Calculated properties

[r²SCAN] MgPtTeO6 (space group #102), temperature: 300: highest principal lattice thermal conductivity (LTC) at room temperature from an r2SCAN phonon BTE calculation = 34.91 W/(m·K), direction-averaged phonon thermal conductivity of the isotopically pure crystal at room temperature from the Boltzmann transport equation with r2SCAN = 29.39 W/(m·K), four-phonon scattering fraction for heat-carrying modes at room temperature from the Boltzmann transport equation with r2SCAN = 5.5 %, phonon MFP at 50% of cumulative κ_L at room temperature from the Boltzmann transport equation with r2SCAN = 127.8 nm, a-axis lattice thermal conductivity at room temperature (r2SCAN, phonon BTE) = 25.75 W/(m·K), κ_ph(300 K) parallel to b from the Peierls–Boltzmann equation at the r²SCAN level = 25.75 W/(m·K)